When C₄H₃BrN₂ in P2₁/c, #14 is calculated with r2SCAN+rVV10, the C–H nearest-neighbor distance is 1.09 Å, the C–N nearest-neighbor distance is 1.33 Å, the shortest C–C bond length is 1.39 Å and the C–Br nearest-neighbor distance is 1.89 Å.
When Ba₃InSn₂O₉ in P3̄m1, #164 is calculated with r2SCAN, the V_zz(In) is -0.69 ×10²¹ V/m², the EFG asymmetry parameter η at the In site is 0.00, the In NQCC (absolute value) is 12.9 MHz, the maximum indium nuclear quadrupole resonance (NQR) frequency is 2.15 MHz, the V_zz(Sn) is 0.31 ×10²¹ V/m² and the EFG asymmetry parameter η at the Sn site is 0.00.
When VNi₁₂Ga₃ in P4/mmm, #123 is calculated with r2SCAN, the saturation magnetization is 0.13 T and the spin polarisation at the Fermi level is -66 %.
We ran r2SCAN on ordered Zr₀.₅Ti₀.₅ in Pmma, #51 and found that its Zr 4d contribution to N(E_F) in states per eV per Zr atom is 0.62 and its Ti 3d contribution to N(E_F) in states per eV per Ti atom is 1.02.
We ran r2SCAN on Y₂InGe₂ in P4/mbm, #127 and found that its maximum ρλ over the transport axes is 22.4 ×10⁻¹⁶ Ω m².
When LaPt₂Ga in P6₃/mmc, #194 is calculated with r2SCAN, the 5d orbital population per La atom (occupied states) is 2.0, the occupied La 5d band center relative to the Fermi level is -2.97 eV, the 4f orbital population per La atom (occupied states) is 0.2, the occupied La 4f band center relative to the Fermi level is -2.40 eV, the 5d orbital population per Pt atom (occupied states) is 9.0 and the occupied Pt 5d band center relative to the Fermi level is -3.46 eV.
We ran r2SCAN+rVV10 on Hf2TiSe6 in C2/m and found that its effective mass of holes at an angle of 18° to [101̄] is 3.5 m0 and its hole mass m_h (⊥ to that direction) is 0.20 m0.
When Fr₂Rh₃Se₄ in Fmmm, #69 is calculated with r2SCAN+rVV10, the magnitude of the spin contribution to the rhodium magnetic moment in the presence of SOC is 0.73 Bohr magnetons.
We ran HSE06 on C₇H₇CuINO in P2₁2₁2₁, #19 and found that its calculated band-gap energy is 1.49 eV.
When MnCrAsO₆ in P4₂nm, #102 is calculated with r2SCAN+U, the conduction-band effective mass parallel to the ab plane is 0.81 m0 and the electron effective mass along c is 22 m0.
When C₂H₉N₄O₅P in P1̄, #2 is calculated with r2SCAN + SOC, the spin-orbit-induced spin splitting in the valence band is 0.00 meV, the valence-band spin-splitting coefficient α is 0.00 eV Å, the spin-orbit-induced spin splitting in the conduction band is 0.00 meV and the spin-splitting strength α in the conduction band is 0.00 eV Å.
We ran r2SCAN+U+rVV10 on KMoCl₆ in Cm, #8 and found that its magnetization M is 0.00 μ_B/atom.